## β-trisilicon tetranitride, C dopant on a N site paired with O in an interstitial position (C_N–O_i), charge +1, Cs symmetry, atom: the defect's O, with 1 C and 1 Si as neighbours
r2SCAN meta-GGA results
bond angle C-O-Si: 151 degrees